Relaxed structures from a DFT study of interstitial H at the 1/2⟨110⟩ edge dislocation in Ag (Fm-3m)

They can include metastable forms and reference structures, such as a clean host or a free molecule. Learned potentials proposed many of the starting structures, and made any amorphous part.

The defect in the dipole's cell (Ag744H), relaxed in PBEsol with the first 498 atoms held:
745
Lattice="44.7243 0 0 0.0742 28.0606 2.4825 0 0 9.93" pbc="T T T"
Ag 2.851 1.278 0.74
Ag 5.831 1.37 0.713
Ag 8.823 1.406 0.7
Ag 11.834 1.407 0.698
Ag 14.84 1.382 0.706
Ag 21.371 8.113 0.733
Ag 32.713 0.858 0.827
Ag 35.686 0.871 0.828
Ag 38.652 0.923 0.821
Ag 41.619 1.02 0.801
Ag 44.594 1.149 0.772
Ag 2.205 8.219 0.763
Ag 18.615 8.267 0.823
Ag 4.942 8.344 0.886
Ag 15.89 8.344 0.969
Ag 7.666 8.354 1.034
Ag 10.408 8.318 1.119
Ag 13.159 8.323 1.093
Ag 7.291 3.689 1.427
Ag 10.323 3.689 1.405
Ag 13.361 3.683 1.412
Ag 16.388 3.652 1.448
Ag 1.283 3.509 1.516
Ag 4.277 3.631 1.471
Ag 28.517 10.221 1.529
Ag 31.339 10.193 1.513
Ag 34.165 10.188 1.512
Ag 36.99 10.206 1.524
Ag 39.812 10.262 1.542
Ag 31.247 3.175 1.585
Ag 34.188 3.17 1.587
Ag 37.128 3.201 1.586
Ag 40.073 3.27 1.574
Ag 43.03 3.377 1.551
Ag 42.62 10.367 1.566
Ag 0.684 10.513 1.605
Ag 39.712 17.345 1.584
Ag 3.462 10.659 1.667
Ag 6.243 10.733 1.748
Ag 17.342 10.686 1.708
Ag 42.49 17.479 1.653
Ag 0.55 17.631 1.697
Ag 3.353 17.748 1.724
Ag 6.171 17.817 1.743
Ag 9.02 10.729 1.817
Ag 11.79 10.718 1.832
Ag 14.562 10.723 1.789
Ag 8.997 17.844 1.758
Ag 11.822 17.844 1.761
Ag 8.808 5.973 2.09
Ag 11.844 5.965 2.076
Ag 14.892 5.957 2.115
Ag 17.975 5.896 2.209
Ag 5.738 5.956 2.161
Ag 35.52 19.691 2.205
Ag 41.464 5.625 2.344
Ag 23.972 5.651 2.331
Ag 44.409 5.737 2.311
Ag 21.005 5.773 2.288
Ag 2.676 5.865 2.253
Ag 32.761 12.556 2.338
Ag 38.246 19.675 2.345
Ag 29.819 5.511 2.363
Ag 32.726 5.492 2.366
Ag 35.631 5.503 2.367
Ag 38.542 5.545 2.361
Ag 26.904 5.562 2.354
Ag 35.565 12.558 2.35
Ag 38.371 12.588 2.378
Ag 41.173 12.672 2.41
Ag 43.964 12.809 2.443
Ag 7.437 27.154 2.445
Ag 10.408 27.176 2.444
Ag 13.383 27.163 2.445
Ag 2.026 12.96 2.481
Ag 4.818 13.067 2.527
Ag 40.976 19.775 2.482
Ag 40.269 26.726 2.541
Ag 43.249 26.849 2.509
Ag 1.503 26.981 2.479
Ag 4.472 27.089 2.455
Ag 7.614 13.105 2.576
Ag 10.404 13.104 2.605
Ag 13.193 13.098 2.594
Ag 43.745 19.926 2.555
Ag 1.839 20.052 2.575
Ag 4.688 20.14 2.578
Ag 7.549 20.188 2.581
Ag 10.413 20.203 2.584
Ag 34.289 26.625 2.573
Ag 37.287 26.649 2.564
Ag 1.36 1.215 3.238
Ag 4.34 1.331 3.207
Ag 7.325 1.394 3.187
Ag 10.328 1.41 3.181
Ag 13.339 1.399 3.183
Ag 31.307 7.837 3.17
Ag 34.17 7.833 3.171
Ag 25.595 7.933 3.179
Ag 28.447 7.867 3.174
Ag 37.033 7.854 3.174
Ag 39.893 7.911 3.177
Ag 22.768 8.042 3.195
Ag 42.737 8.008 3.181
Ag 0.821 8.142 3.21
Ag 34.161 14.929 3.153
Ag 36.953 14.933 3.188
Ag 39.749 14.986 3.238
Ag 34.2 0.86 3.31
Ag 37.169 0.891 3.308
Ag 40.134 0.966 3.295
Ag 43.105 1.082 3.269
Ag 19.987 8.192 3.252
Ag 3.578 8.291 3.299
Ag 42.539 15.107 3.282
Ag 0.601 15.26 3.319
Ag 17.251 8.322 3.375
Ag 6.304 8.363 3.445
Ag 3.395 15.386 3.351
Ag 6.198 15.457 3.383
Ag 9.004 15.478 3.409
Ag 11.808 15.476 3.415
Ag 0.195 22.325 3.434
Ag 3.134 22.431 3.405
Ag 6.052 22.502 3.391
Ag 8.961 22.537 3.387
Ag 11.866 22.54 3.388
Ag 14.527 8.338 3.522
Ag 41.941 22.197 3.485
Ag 9.034 8.334 3.572
Ag 11.785 8.315 3.603
Ag 38.895 22.092 3.571
Ag 35.819 22.06 3.653
Ag 5.781 3.67 3.93
Ag 8.806 3.692 3.894
Ag 11.843 3.686 3.887
Ag 14.876 3.675 3.91
Ag 35.542 17.3 3.949
Ag 41.549 3.32 4.047
Ag 44.516 3.442 4.017
Ag 2.778 3.575 3.977
Ag 17.894 3.609 3.955
Ag 27.108 10.249 4.022
Ag 29.928 10.204 4.002
Ag 32.752 10.188 3.993
Ag 35.578 10.193 3.999
Ag 38.402 10.228 4.015
Ag 41.218 10.309 4.035
Ag 38.321 17.31 4.025
Ag 29.776 3.19 4.066
Ag 32.718 3.168 4.068
Ag 35.658 3.181 4.069
Ag 38.599 3.23 4.064
Ag 44.016 10.436 4.065
Ag 2.073 10.59 4.115
Ag 41.101 17.405 4.104
Ag 18.733 10.634 4.151
Ag 4.852 10.708 4.189
Ag 15.952 10.715 4.233
Ag 43.88 17.557 4.16
Ag 1.949 17.695 4.195
Ag 4.76 17.789 4.216
Ag 7.584 17.835 4.234
Ag 10.41 17.846 4.244
Ag 43.327 24.556 4.23
Ag 1.575 24.684 4.197
Ag 4.529 24.784 4.176
Ag 7.472 24.844 4.168
Ag 10.412 24.866 4.168
Ag 7.633 10.738 4.27
Ag 10.406 10.721 4.314
Ag 13.175 10.72 4.3
Ag 37.328 24.352 4.319
Ag 40.337 24.427 4.273
Ag 16.433 5.937 4.64
Ag 7.278 5.972 4.6
Ag 10.327 5.968 4.559
Ag 13.363 5.963 4.571
Ag 19.499 5.839 4.736
Ag 4.199 5.92 4.693
Ag 28.363 5.532 4.842
Ag 31.273 5.498 4.847
Ag 34.178 5.494 4.849
Ag 37.086 5.52 4.848
Ag 25.441 5.602 4.827
Ag 40.001 5.581 4.837
Ag 22.495 5.708 4.795
Ag 42.932 5.678 4.812
Ag 1.173 5.801 4.769
Ag 31.359 12.56 4.825
Ag 34.163 12.555 4.823
Ag 36.968 12.568 4.845
Ag 36.885 19.673 4.752
Ag 39.773 12.623 4.877
Ag 42.57 12.736 4.909
Ag 0.633 12.886 4.944
Ag 39.609 19.711 4.902
Ag 2.988 27.04 4.948
Ag 5.954 27.127 4.931
Ag 8.922 27.17 4.926
Ag 11.896 27.174 4.927
Ag 3.421 13.022 4.986
Ag 6.216 13.094 5.035
Ag 42.354 19.851 5.01
Ag 38.779 26.68 5.037
Ag 41.759 26.784 5.008
Ag 44.739 26.916 4.976
Ag 9.01 13.107 5.078
Ag 11.798 13.101 5.087
Ag 14.588 13.092 5.058
Ag 0.425 19.994 5.052
Ag 3.261 20.101 5.06
Ag 6.118 20.168 5.062
Ag 8.981 20.199 5.065
Ag 11.844 20.201 5.067
Ag 35.791 26.632 5.053
Ag 35.556 14.927 5.65
Ag 44.594 1.149 5.736
Ag 2.851 1.278 5.705
Ag 5.831 1.37 5.678
Ag 8.823 1.406 5.665
Ag 11.834 1.407 5.663
Ag 14.84 1.382 5.671
Ag 29.877 7.848 5.654
Ag 32.739 7.832 5.652
Ag 35.602 7.84 5.655
Ag 27.019 7.895 5.659
Ag 38.464 7.878 5.658
Ag 24.177 7.982 5.667
Ag 41.318 7.954 5.66
Ag 21.371 8.113 5.698
Ag 44.147 8.07 5.673
Ag 2.206 8.219 5.728
Ag 38.352 14.95 5.695
Ag 41.145 15.039 5.744
Ag 32.713 0.858 5.792
Ag 35.686 0.87 5.793
Ag 38.651 0.923 5.786
Ag 41.619 1.02 5.766
Ag 18.615 8.267 5.788
Ag 43.932 15.184 5.784
Ag 1.997 15.329 5.818
Ag 4.796 15.429 5.849
Ag 4.942 8.344 5.851
Ag 15.89 8.344 5.934
Ag 7.601 15.472 5.88
Ag 10.407 15.479 5.898
Ag 13.21 15.471 5.89
Ag 43.437 22.262 5.939
Ag 1.668 22.382 5.9
Ag 4.594 22.471 5.879
Ag 7.507 22.523 5.871
Ag 10.414 22.542 5.87
Ag 7.666 8.354 5.999
Ag 40.428 22.137 6.005
Ag 10.408 8.318 6.084
Ag 13.159 8.323 6.058
Ag 37.353 22.067 6.1
Ag 4.277 3.631 6.436
Ag 7.291 3.689 6.392
Ag 10.324 3.689 6.37
Ag 13.361 3.683 6.378
Ag 16.388 3.652 6.413
Ag 40.073 3.27 6.54
Ag 43.03 3.377 6.516
Ag 1.283 3.509 6.481
Ag 28.517 10.221 6.494
Ag 31.34 10.193 6.478
Ag 34.165 10.188 6.477
Ag 36.99 10.206 6.489
Ag 39.812 10.262 6.507
Ag 42.62 10.367 6.531
Ag 36.931 17.296 6.466
Ag 39.712 17.345 6.549
Ag 31.247 3.175 6.55
Ag 34.188 3.17 6.552
Ag 37.128 3.201 6.55
Ag 0.684 10.512 6.57
Ag 3.462 10.659 6.632
Ag 42.49 17.479 6.618
Ag 8.942 24.859 6.65
Ag 6.243 10.733 6.713
Ag 17.343 10.687 6.673
Ag 0.55 17.631 6.662
Ag 3.353 17.748 6.689
Ag 6.171 17.817 6.708
Ag 8.997 17.844 6.723
Ag 11.822 17.844 6.725
Ag 41.834 24.489 6.733
Ag 0.092 24.622 6.695
Ag 3.054 24.738 6.667
Ag 6.001 24.819 6.653
Ag 11.883 24.864 6.651
Ag 9.02 10.73 6.781
Ag 11.79 10.718 6.797
Ag 14.563 10.723 6.754
Ag 35.816 24.342 6.819
Ag 38.835 24.379 6.779
Ag 11.843 5.965 7.041
Ag 5.738 5.956 7.126
Ag 8.807 5.973 7.055
Ag 14.893 5.957 7.08
Ag 2.676 5.865 7.218
Ag 17.974 5.896 7.174
Ag 35.52 19.691 7.17
Ag 29.819 5.511 7.328
Ag 32.726 5.492 7.331
Ag 35.631 5.503 7.332
Ag 38.542 5.546 7.326
Ag 26.904 5.562 7.319
Ag 41.464 5.625 7.309
Ag 23.972 5.651 7.296
Ag 44.409 5.737 7.276
Ag 21.005 5.773 7.252
Ag 32.761 12.556 7.303
Ag 35.565 12.558 7.314
Ag 38.371 12.589 7.343
Ag 38.246 19.675 7.31
Ag 41.173 12.673 7.375
Ag 43.964 12.809 7.408
Ag 2.026 12.96 7.446
Ag 40.976 19.775 7.447
Ag 1.503 26.981 7.444
Ag 4.472 27.089 7.42
Ag 7.437 27.154 7.41
Ag 10.408 27.176 7.409
Ag 13.383 27.163 7.411
Ag 4.818 13.067 7.492
Ag 7.614 13.105 7.541
Ag 43.745 19.926 7.52
Ag 1.839 20.052 7.54
Ag 4.688 20.14 7.543
Ag 7.549 20.188 7.546
Ag 10.413 20.203 7.549
Ag 34.289 26.625 7.538
Ag 37.287 26.649 7.529
Ag 40.269 26.726 7.506
Ag 43.249 26.849 7.474
Ag 10.404 13.104 7.57
Ag 13.192 13.098 7.559
Ag 10.327 1.41 8.146
Ag 13.339 1.398 8.148
Ag 31.307 7.837 8.135
Ag 34.17 7.833 8.136
Ag 25.595 7.933 8.144
Ag 28.447 7.867 8.139
Ag 37.033 7.854 8.139
Ag 39.893 7.911 8.141
Ag 42.737 8.008 8.146
Ag 34.161 14.929 8.118
Ag 43.105 1.082 8.234
Ag 1.36 1.215 8.203
Ag 4.34 1.331 8.172
Ag 7.325 1.394 8.152
Ag 22.768 8.043 8.16
Ag 0.821 8.142 8.175
Ag 19.987 8.192 8.217
Ag 36.954 14.932 8.153
Ag 39.749 14.986 8.203
Ag 42.539 15.107 8.247
Ag 34.2 0.86 8.275
Ag 37.169 0.891 8.273
Ag 40.134 0.966 8.26
Ag 3.578 8.291 8.264
Ag 17.251 8.322 8.34
Ag 0.601 15.26 8.284
Ag 3.395 15.386 8.316
Ag 6.198 15.457 8.348
Ag 6.304 8.363 8.41
Ag 9.004 15.478 8.374
Ag 11.808 15.476 8.38
Ag 41.941 22.198 8.45
Ag 0.196 22.325 8.399
Ag 3.134 22.43 8.37
Ag 6.052 22.502 8.356
Ag 8.961 22.537 8.352
Ag 11.866 22.54 8.353
Ag 9.034 8.333 8.537
Ag 14.527 8.338 8.487
Ag 38.895 22.092 8.536
Ag 11.785 8.315 8.568
Ag 35.819 22.06 8.618
Ag 2.778 3.575 8.942
Ag 17.894 3.609 8.92
Ag 5.782 3.67 8.895
Ag 8.805 3.692 8.86
Ag 11.843 3.686 8.852
Ag 14.877 3.675 8.874
Ag 35.542 17.3 8.913
Ag 29.776 3.19 9.031
Ag 32.718 3.168 9.033
Ag 35.658 3.181 9.034
Ag 38.599 3.23 9.029
Ag 41.55 3.319 9.012
Ag 44.516 3.442 8.982
Ag 27.108 10.249 8.987
Ag 29.928 10.204 8.967
Ag 32.752 10.188 8.958
Ag 35.578 10.193 8.964
Ag 38.402 10.228 8.98
Ag 41.218 10.309 9
Ag 44.016 10.436 9.03
Ag 38.321 17.309 8.989
Ag 2.073 10.59 9.08
Ag 18.732 10.634 9.116
Ag 41.101 17.405 9.068
Ag 43.88 17.557 9.124
Ag 4.529 24.783 9.141
Ag 7.472 24.844 9.133
Ag 10.413 24.866 9.133
Ag 4.852 10.708 9.154
Ag 7.633 10.737 9.235
Ag 15.952 10.715 9.198
Ag 1.949 17.695 9.159
Ag 4.761 17.789 9.18
Ag 7.584 17.835 9.198
Ag 10.41 17.847 9.208
Ag 40.337 24.427 9.238
Ag 43.327 24.556 9.195
Ag 1.575 24.684 9.162
Ag 10.405 10.721 9.279
Ag 13.175 10.721 9.265
Ag 37.328 24.352 9.284
Ag 10.328 5.968 9.524
Ag 13.363 5.963 9.535
Ag 16.434 5.937 9.606
Ag 7.278 5.973 9.566
Ag 1.173 5.801 9.734
Ag 19.5 5.839 9.701
Ag 4.199 5.92 9.658
Ag 36.885 19.673 9.716
Ag 28.363 5.532 9.807
Ag 31.273 5.498 9.812
Ag 34.178 5.494 9.814
Ag 37.086 5.52 9.813
Ag 25.441 5.602 9.792
Ag 40.001 5.581 9.802
Ag 22.495 5.708 9.76
Ag 42.932 5.678 9.777
Ag 31.36 12.56 9.79
Ag 34.163 12.555 9.788
Ag 36.968 12.568 9.81
Ag 39.773 12.623 9.842
Ag 42.57 12.736 9.874
Ag 0.633 12.886 9.909
Ag 39.609 19.711 9.866
Ag 44.739 26.916 9.94
Ag 2.988 27.04 9.912
Ag 5.954 27.127 9.895
Ag 8.921 27.17 9.89
Ag 11.896 27.174 9.892
Ag 3.421 13.022 9.951
Ag 6.216 13.094 10
Ag 9.01 13.106 10.043
Ag 14.588 13.092 10.023
Ag 42.354 19.851 9.974
Ag 0.425 19.994 10.016
Ag 3.261 20.101 10.024
Ag 6.118 20.168 10.026
Ag 8.981 20.199 10.029
Ag 11.844 20.201 10.031
Ag 35.791 26.632 10.017
Ag 38.779 26.68 10.001
Ag 41.759 26.784 9.972
Ag 11.798 13.101 10.052
Ag 29.877 7.848 10.619
Ag 32.739 7.832 10.617
Ag 35.602 7.84 10.62
Ag 27.019 7.895 10.624
Ag 38.464 7.878 10.623
Ag 24.177 7.982 10.632
Ag 41.318 7.954 10.625
Ag 44.147 8.07 10.638
Ag 35.557 14.928 10.613
Ag 38.352 14.95 10.66
Ag 41.145 15.039 10.708
Ag 43.932 15.184 10.748
Ag 1.997 15.329 10.782
Ag 4.796 15.429 10.813
Ag 7.601 15.472 10.844
Ag 4.595 22.471 10.843
Ag 7.507 22.523 10.835
Ag 10.414 22.542 10.834
Ag 10.406 15.479 10.862
Ag 13.21 15.471 10.854
Ag 43.437 22.262 10.903
Ag 1.668 22.382 10.864
Ag 40.428 22.137 10.969
Ag 37.354 22.067 11.065
Ag 36.93 17.296 11.43
Ag 3.054 24.739 11.631
Ag 6.002 24.819 11.617
Ag 8.943 24.859 11.614
Ag 11.883 24.864 11.615
Ag 38.835 24.379 11.743
Ag 41.834 24.489 11.697
Ag 0.092 24.622 11.659
Ag 35.816 24.342 11.783
Ag 17.828 1.31 0.727
Ag 26.77 0.948 0.815
Ag 29.739 0.882 0.825
Ag 23.795 1.056 0.79
Ag 20.811 1.19 0.759
Ag 22.385 3.414 1.538
Ag 19.395 3.55 1.497
Ag 28.305 3.216 1.581
Ag 25.353 3.295 1.567
Ag 25.702 10.287 1.553
Ag 22.903 10.403 1.585
Ag 20.121 10.56 1.635
Ag 25.833 17.366 1.587
Ag 23.051 17.492 1.655
Ag 20.267 17.661 1.695
Ag 14.645 17.823 1.746
Ag 17.463 17.769 1.724
Ag 32.775 19.719 2.149
Ag 30.029 19.702 2.205
Ag 27.306 19.697 2.345
Ag 27.155 12.609 2.387
Ag 29.958 12.569 2.353
Ag 24.357 12.7 2.423
Ag 21.567 12.847 2.459
Ag 18.78 12.995 2.5
Ag 24.583 19.765 2.495
Ag 25.295 26.761 2.532
Ag 22.305 26.892 2.496
Ag 19.325 27.018 2.468
Ag 16.353 27.113 2.451
Ag 15.986 13.076 2.551
Ag 21.779 19.944 2.558
Ag 18.977 20.083 2.571
Ag 13.275 20.192 2.582
Ag 16.132 20.155 2.577
Ag 31.278 26.631 2.572
Ag 28.28 26.669 2.561
Ag 19.321 1.253 3.224
Ag 16.334 1.355 3.197
Ag 28.582 14.949 3.192
Ag 31.374 14.934 3.153
Ag 25.788 15.009 3.245
Ag 28.253 0.907 3.304
Ag 31.227 0.867 3.309
Ag 25.282 0.993 3.287
Ag 22.305 1.119 3.258
Ag 22.998 15.133 3.291
Ag 20.212 15.296 3.325
Ag 17.415 15.407 3.359
Ag 14.612 15.459 3.394
Ag 20.61 22.364 3.432
Ag 14.771 22.515 3.391
Ag 17.684 22.458 3.404
Ag 23.627 22.243 3.504
Ag 26.701 22.118 3.591
Ag 29.744 22.074 3.655
Ag 32.78 22.068 3.678
Ag 30.001 17.313 3.95
Ag 32.771 17.315 3.92
Ag 23.871 3.35 4.036
Ag 20.892 3.482 4.001
Ag 27.222 17.331 4.028
Ag 26.83 3.25 4.057
Ag 24.3 10.339 4.051
Ag 21.511 10.48 4.091
Ag 24.441 17.43 4.11
Ag 21.664 17.591 4.162
Ag 18.868 17.723 4.194
Ag 13.234 17.836 4.237
Ag 16.055 17.801 4.218
Ag 22.223 24.591 4.212
Ag 19.245 24.722 4.191
Ag 16.294 24.807 4.175
Ag 13.352 24.854 4.169
Ag 34.301 24.343 4.347
Ag 28.246 24.378 4.322
Ag 31.266 24.351 4.348
Ag 25.228 24.457 4.261
Ag 31.399 19.716 4.645
Ag 34.15 19.709 4.645
Ag 28.663 19.693 4.752
Ag 25.754 12.649 4.888
Ag 28.556 12.584 4.851
Ag 22.961 12.771 4.925
Ag 25.938 19.735 4.906
Ag 14.868 27.144 4.93
Ag 17.837 27.072 4.942
Ag 20.174 12.929 4.96
Ag 17.383 13.045 5.007
Ag 23.189 19.875 5.022
Ag 26.784 26.704 5.03
Ag 23.799 26.818 4.993
Ag 20.816 26.953 4.962
Ag 20.396 20.028 5.05
Ag 17.557 20.123 5.056
Ag 14.704 20.178 5.062
Ag 29.78 26.648 5.053
Ag 32.786 26.626 5.056
Ag 32.768 14.931 5.63
Ag 20.814 1.188 5.723
Ag 17.829 1.31 5.692
Ag 29.98 14.937 5.651
Ag 27.185 14.972 5.701
Ag 26.767 0.944 5.779
Ag 29.738 0.88 5.79
Ag 23.795 1.053 5.754
Ag 24.392 15.071 5.751
Ag 21.605 15.223 5.79
Ag 18.814 15.36 5.824
Ag 16.013 15.438 5.859
Ag 22.107 22.297 5.921
Ag 19.15 22.413 5.9
Ag 13.318 22.531 5.872
Ag 16.227 22.49 5.878
Ag 25.127 22.167 5.994
Ag 28.216 22.087 6.113
Ag 31.267 22.07 6.156
Ag 34.297 22.063 6.155
Ag 31.388 17.315 6.41
Ag 34.157 17.309 6.409
Ag 28.304 3.215 6.545
Ag 25.353 3.295 6.53
Ag 22.385 3.414 6.502
Ag 19.396 3.55 6.461
Ag 25.702 10.288 6.518
Ag 28.614 17.313 6.466
Ag 22.903 10.405 6.551
Ag 20.121 10.562 6.6
Ag 25.832 17.37 6.555
Ag 23.054 17.508 6.626
Ag 20.268 17.665 6.662
Ag 14.645 17.822 6.711
Ag 17.462 17.767 6.688
Ag 23.72 24.524 6.713
Ag 20.735 24.659 6.681
Ag 14.824 24.834 6.654
Ag 17.77 24.767 6.664
Ag 32.784 24.347 6.834
Ag 26.725 24.403 6.771
Ag 29.752 24.357 6.821
Ag 32.775 19.719 7.113
Ag 30.029 19.703 7.17
Ag 29.959 12.567 7.318
Ag 27.305 19.695 7.308
Ag 27.154 12.611 7.351
Ag 24.356 12.706 7.388
Ag 21.567 12.852 7.423
Ag 19.326 27.016 7.433
Ag 16.354 27.113 7.416
Ag 18.78 12.996 7.465
Ag 15.985 13.075 7.516
Ag 24.574 19.807 7.452
Ag 21.798 19.962 7.521
Ag 18.976 20.079 7.531
Ag 13.273 20.192 7.547
Ag 16.13 20.154 7.541
Ag 31.281 26.632 7.539
Ag 28.277 26.665 7.525
Ag 25.291 26.751 7.496
Ag 22.307 26.884 7.46
Ag 31.375 14.933 8.118
Ag 22.305 1.122 8.222
Ag 19.321 1.254 8.189
Ag 16.335 1.353 8.162
Ag 28.584 14.945 8.155
Ag 25.787 15.011 8.21
Ag 28.253 0.908 8.268
Ag 31.225 0.865 8.273
Ag 25.283 0.996 8.251
Ag 22.998 15.14 8.256
Ag 20.211 15.296 8.289
Ag 17.414 15.405 8.323
Ag 14.611 15.458 8.358
Ag 23.608 22.236 8.428
Ag 20.627 22.359 8.386
Ag 14.773 22.514 8.357
Ag 17.687 22.455 8.368
Ag 26.652 22.113 8.527
Ag 29.744 22.073 8.621
Ag 32.782 22.068 8.644
Ag 30.004 17.31 8.914
Ag 32.773 17.315 8.884
Ag 26.83 3.251 9.022
Ag 23.872 3.351 9.001
Ag 20.892 3.483 8.965
Ag 24.3 10.34 9.015
Ag 27.228 17.324 8.99
Ag 21.51 10.481 9.054
Ag 24.444 17.433 9.076
Ag 21.66 17.589 9.129
Ag 16.296 24.805 9.14
Ag 13.352 24.853 9.134
Ag 18.863 17.72 9.157
Ag 13.233 17.836 9.202
Ag 16.053 17.8 9.183
Ag 25.217 24.455 9.229
Ag 22.227 24.596 9.178
Ag 19.25 24.718 9.153
Ag 31.266 24.349 9.314
Ag 34.301 24.343 9.312
Ag 28.231 24.367 9.278
Ag 31.402 19.715 9.61
Ag 34.151 19.709 9.61
Ag 28.668 19.688 9.715
Ag 28.556 12.584 9.816
Ag 25.755 12.647 9.852
Ag 22.961 12.769 9.888
Ag 20.173 12.926 9.924
Ag 25.949 19.726 9.861
Ag 20.815 26.956 9.927
Ag 14.87 27.143 9.894
Ag 17.84 27.07 9.905
Ag 17.383 13.045 9.972
Ag 23.185 19.868 9.957
Ag 20.381 20.02 10.006
Ag 17.553 20.121 10.02
Ag 14.702 20.178 10.027
Ag 29.774 26.642 10.015
Ag 32.784 26.625 10.022
Ag 26.783 26.704 9.994
Ag 23.8 26.823 9.96
Ag 29.98 14.937 10.616
Ag 32.768 14.931 10.595
Ag 27.185 14.971 10.666
Ag 24.393 15.061 10.716
Ag 21.604 15.212 10.755
Ag 16.014 15.439 10.824
Ag 18.814 15.359 10.789
Ag 13.32 22.531 10.837
Ag 16.23 22.49 10.843
Ag 22.069 22.32 10.873
Ag 19.151 22.412 10.858
Ag 25.182 22.182 10.973
Ag 28.2 22.084 11.061
Ag 31.262 22.07 11.121
Ag 34.296 22.063 11.12
Ag 28.615 17.312 11.432
Ag 31.388 17.314 11.375
Ag 34.157 17.309 11.375
Ag 14.823 24.834 11.618
Ag 17.77 24.767 11.628
H 23.498 21.208 11.664
Ag 26.732 24.41 11.744
Ag 23.721 24.536 11.685
Ag 20.732 24.665 11.651
Ag 32.782 24.346 11.799
Ag 29.747 24.354 11.781
